Simulation summary

Task: estimate the DFT (PBE) result for Cr3RuAg4B2 (P4/mbm).
Answer: cell length a 9.310 Å and c lattice constant 3.412 Å

Task: estimate the DFT (PBE) result for AuFeOTe (Cmme) (-1.5% biaxial strain in the (001) plane).
Answer: cell length a 5.498 Å, unit-cell edge length b 5.584 Å, c lattice constant 9.851 Å, ρ 8.705 g/cc, mean NN distance 2.411 Å and shortest Te nearest-neighbour distance 2.890 Å

Task: estimate the DFT (PBEsol) result for ordered Si0.25Ge1.75Mo (Pm) (+1% biaxial strain in the (001) plane).
Answer: cell length a 6.342 Å, unit-cell edge length b 3.456 Å, c lattice constant 8.469 Å, ρ 8.234 g/cc, mean NN distance 2.575 Å and shortest Si nearest-neighbour distance 2.499 Å

Q: What does rev-vdW-DF2 give for ScGe2SbTe5 (P3m1)?
A: The cell length a is 4.215 Å, the c lattice constant is 17.05 Å, the ρ is 6.014 g/cc and the mean NN distance is 2.932 Å.

Q: What does DFT (PBE) give for a freestanding sheet of GeBi2Te4?
A: The cell length a is 4.368 Å, the mean NN distance is 3.048 Å and the z_max − z_min of the atomic positions is 11.05 Å.

Task: estimate the DFT (PBE) result for ordered Ga0.8Al0.2P (Imm2).
Answer: cell length a 3.894 Å, unit-cell edge length b 19.46 Å, c lattice constant 5.503 Å, ρ 3.669 g/cc, mean NN distance 2.382 Å and shortest Al nearest-neighbour distance 2.379 Å

Task: estimate the DFT (PBE) result for InAlN2 (P3m1) (+3% uniaxial strain along [0001]).
Answer: cell length a 3.315 Å, c lattice constant 5.665 Å, ρ 5.231 g/cc, mean NN distance 1.983 Å, shortest In nearest-neighbour distance 2.129 Å and longest In–neighbour distance in the first coordination sphere 2.244 Å

Task: estimate the DFT (PBEsol) result for Sc2AlN3 (P-3m1).
Answer: cell length a 3.075 Å, c lattice constant 7.475 Å, ρ 4.310 g/cc and mean NN distance 2.153 Å

Q: What does DFT (PBE) give for Al4MgZnO8 (F-43m) (-2% biaxial strain in the (111) plane)?
A: The cell length a is 8.092 Å, the ρ is 4.084 g/cc, the mean NN distance is 1.918 Å, the shortest Al nearest-neighbour distance is 1.904 Å, the longest Al–neighbour distance in the first coordination sphere is 1.928 Å and the strain component in the direction normal to (111) is 1.038 %.

Task: estimate the r2SCAN meta-GGA result for ordered Mg0.25Cd0.25Zn0.5O (P3m1).
Answer: cell length a 3.314 Å, c lattice constant 21.72 Å, ρ 5.329 g/cc, mean NN distance 2.003 Å, shortest Cd nearest-neighbour distance 2.149 Å and longest Cd–neighbour distance in the first coordination sphere 2.225 Å

Task: estimate the DFT (PBEsol) result for TaNbO5 (Pmc21) (+1.2% biaxial strain in the (010) plane).
Answer: cell length a 3.601 Å, c lattice constant 12.12 Å, ρ 4.732 g/cc, mean NN distance 1.856 Å, shortest Ta nearest-neighbour distance 1.814 Å and longest Ta–neighbour distance in the first coordination sphere 2.048 Å

Task: estimate the DFT (PBEsol) result for SnGe3Si2N8 (Pm) (+1.6% uniaxial strain along [010]).
Answer: cell length a 7.943 Å, unit-cell edge length b 3.122 Å, c lattice constant 8.053 Å, ρ 4.822 g/cc, mean NN distance 1.803 Å and shortest N nearest-neighbour distance 1.708 Å